Computed values

formula & case & functional & remark & result \\
\hline
a free-standing (101) film of 6 cation layers cut from tetragonal (P42/nmc) Hf0.5Zr0.5O2 & indexed on a 3.6 × 3.6 × 5.2 Å cell, Hf and Zr in alternate planes, with 2 H2O taken up on each face, doped with 2 Y for Hf and 1 O vacancy per 45 Å² cell, dopants in the middle layers & LDA on r2SCAN+rVV10 geometries & not checked against measurements & solution energy E_sol with respect to C-type Y2O3 and monoclinic HfO2 -0.369 eV per Y \\
a free-standing (001) film of 6 cation layers cut from monoclinic (P21/c) HfO2 & 2×1 cell, bare, doped with 1 Y for Hf and 1 interstitial H per 53 Å² cell, dopants in the middle layers & PBEsol on r2SCAN+rVV10 geometries & not checked against measurements & Y solution energy with bixbyite Y2O3 and H2O as sources and monoclinic HfO2 as sink 0.241 eV per Y; vacuum-level step change abs(ΔE_vac(doped) − ΔE_vac(undoped)) 0.25 eV \\